Q: What does PBEsol give for a single iron atom on the (111) face of palladium?
A: The adatom–Pd bond length (shortest) at the most stable site is 2.34 angstrom, the height above the topmost atom of the clean surface at the most stable adsorption site is 1.66 angstrom, the Bader charge in the ground-state adsorption site is 0.61 e, the unsigned Hirshfeld spin moment of the adatom in its ground-state adsorption site is 3.59 Bohr magnetons and the relative energy of the hcp site with respect to the fcc site is -0.048 eV.